First-principles data

When AlN is calculated with DFT-PBE, the mean electronic relative permittivity is 4.522, the long-wavelength refractive index (mean over directions) is 2.127 and the birefringence (extraordinary less ordinary index) is 0.051. Measurements on it find an electronic permittivity of 4.6 and a refractive index of 2.2 (wurtzite, 300 K).
We ran AM05 on Al4P3As (P-4m2) (remark: without LO-TO splitting) and found that its highest zone-center phonon frequency is 461 cm-1.